P-type carriers in KSbSn (P6$_3$mc) was studied in HSE06 + spin-orbit coupling, where its thermopower at 300 K for a doping level of 1e+18 cm⁻³ equals 350 μV K⁻¹, its thermopower at 300 K for a doping level of 1e+19 cm⁻³ equals 168 μV K⁻¹ and its thermopower at 300 K for a doping level of 1e+20 cm⁻³ equals 60 μV K⁻¹.